Calculated properties

crystal  symmetry  functional  formation energy [eV per atom]
CeB3N4  P-62c  PBE  -1.16
Cs3K2NaSb2  P3m1  PBE  -0.39